* (101)-oriented α-cristobalite SiO<sub>2</sub> with a single-silanol surface concentration of 4.9 × 10¹⁴ cm⁻², Mo atom (in Cl2H2MoNO; bonded to O, N and 2 Cl, and to O of the surface) of the adsorbed product of the step O-MoOCl3* + NH3 → O-MoOCl2(NH2)* + HCl (earlier: MoOCl4 binds at O-H and loses Cl as HCl), coverage 0.61 per nm²: r²SCAN on r²SCAN+rVV10 geometries (remark: the product may have lower forms) ground-state q<sub>Bader</sub>(Mo) 2.55 e